At the r2SCAN+D3(BJ) level, a freestanding sheet of In3GaSe4 (Pm, monoclinic) (2 ML) (remark: doubtful) shows an EA of 4.31 eV.
According to GGA-PBE, a neutral Li vacancy in NaLiTaNbO6 (R3) (40-atom cell) has a theoretical maximum gap around the Fermi energy of 4.168 eV and a theoretical energy separation between the highest filled and lowest empty states of 0.000 eV.
At the GGA-PBE level, the (11-20) surface of In2GaAlN4 (P3m1) (5.1 Å film) shows an ionization energy of 5.17 eV.
At the HSE06@PBE level, the (11-20) surface of GeSiC2 (R3m) (9.5 Å film, hydrogen-capped) shows an EA of 2.30 eV.
According to r2SCAN+D3(BJ), a (001)-oriented surface of Ga2Al2GeO8 (C2/m, monoclinic) (slab thickness = 15.2 Å) has an ionization energy of 6.99 eV.
According to GGA-PBE, TiTaGeSi3 (C2) has a ΔH_f of -0.45 eV/atom.
At the HSE level, a (110)-oriented surface of CaHF (F-43m, cubic) (slab thickness = 11.5 Å) shows an ionization energy of 5.67 eV.
According to GGA-PBE, TiIrO4 (Cmmm, orthorhombic) has a minimum optical phonon frequency ω_min at the Γ point (imaginary modes negative) of -122.7 cm-1.
According to HSE06@PBE, a freestanding sheet of BiSbI6 (P312, trigonal) (1 monolayer) has an ionization energy of 6.63 eV.
At the PBE+D3 level, the (10-10) surface of wurtzite AlP (P63mc) (16.7 Å film) shows a theoretical E_g (direct) of 1.992 eV. Experimentally, bulk AlP (zincblende, F-43m) has a smallest direct gap of 3.62 eV (300 K, excitonic gap, photoluminescence).
According to optB88-vdW, a (100)-oriented surface of La3Sc (Imm2, orthorhombic) (slab thickness = 7.2 Å) has an average DOS within approximately ±0.2 eV of the Fermi level of 1.625 states/eV per atom.
According to SevenNet-l3i5 (machine-learned potential), BaSnTi2O6 (I4mm, tetragonal) has a mean atomic volume of 14.9 Å^3/atom.
According to GGA-PBEsol, a (10-10) thin film of AuCuSn2 (around 7 Å in thickness) has an a-axis lattice constant of 4.231 angstrom, a lattice constant b of 5.233 angstrom, a mean distance to the closest neighbouring atom of 2.634 angstrom and a vertical height h between the lowest and highest atoms of 5.672 angstrom.
According to GGA-PBEsol, ZrTiSi4 (Amm2, orthorhombic) has an average DOS within approximately ±0.4 eV of the Fermi level of 0.287 states/eV per atom.
At the GGA-PBEsol level, AlIn3As4 (P-43m) shows a polycrystalline shear wave velocity of 2.373 km/s and an elastic Debye temperature θ_D of 263.5 K.
At the GGA-PBE level, ZnSiO3 (R32) shows an average high-frequency dielectric constant of 3.921, a zero-frequency electronic refractive index (directional average) of 1.980 and a double refraction (n_e − n_o) of -0.053. Experiment gives ZnSiO3 (amorphous) a refractive index of 1.65 (at 589 nm).